Calculated properties

| formula | case | method | remark | result |
|---|---|---|---|---|
| O vacancy with added N near the interface of SiO2 on Si0.5Ge0.5(001) strained to Si | in the Si0.5Ge0.5, 0.3 Å away from interface 1 | DFT (r2SCAN) | one site in one model; one charge is only metastable; the same calculation in HSE06 missed its lab check | transition level above valence band of Si0.5Ge0.5 (0/-1) -0.35 eV |
| interstitial H near the interface of pseudomorphic Si0.5Ge0.5 on Si(001) | 4.1 Å into the Si from interface 1, bonded to 2 Si at charge +1, bonded to 1 Si at charge -1 | DFT (r2SCAN) | one site in one model; a metastable level in HSE06; the same calculation in HSE06 missed its lab check | transition level above valence band of Si0.5Ge0.5 (+1/0) 0.13 eV; transition level above valence band of Si0.5Ge0.5 (0/-1) 0.02 eV |